Computed values

V3Rb3O8 (P-3m1)
functional: DFT-r2SCAN
E_f: -2.53 eV atom⁻¹

cubic antiperovskite Na3HTe
functional: DFT-r2SCAN
magnetization M: 0.00 μB per atom

HgAgSbSe2S (Cmc21)
functional: r²SCAN with spin-orbit coupling
Rashba parameter at the conduction band minimum (r2SCAN): 0.68 eV Å
uniaxial spin fraction at the CB edge (r2SCAN): 99 %
overall single-axis fraction of the CBM spin texture (r2SCAN): 98 %
valley splitting Δv of the valence band edge at the r²SCAN level: 0.000 meV

beta-Pt2Si
functional: DFT-PBE
calculated Eg: 0.00 eV

BiNaO2 (C2/c)
functional: DFT-HSE06
calculated direct band gap: 2.19 eV
calculated density: 6.91 g/cm^3
energy above the convex hull of competing phases: -5 meV atom⁻¹

SnTiO3 (R3m)
functional: r²SCAN+rVV10
calculated density: 5.72 g/cm^3
energy above the convex hull of competing phases: 103 meV atom⁻¹
crystal binding energy relative to isolated atoms: 5.90 eV atom⁻¹

Sn8AuPd (C222), compare: mixture
functional: DFT-PBEsol
V_PBEsol: 24.19 A^3/atom
PBEsol formation energy: -0.194 eV atom⁻¹

LiThON (P3m1)
functional: DFT-r2SCAN
calculated density: 7.12 g/cm^3
crystal binding energy relative to isolated atoms: 6.01 eV atom⁻¹